Compound	Symmetry	Method	Remark	Excess enthalpy over a mechanical mixture of C2/m Ba4SbI5 and C2/m Ba4SbCl5 [meV per atom]
Ba4Cl3I2Sb	No. 8	revTPSS	doubtful: it includes the strain energy of another functional's geometry	18.94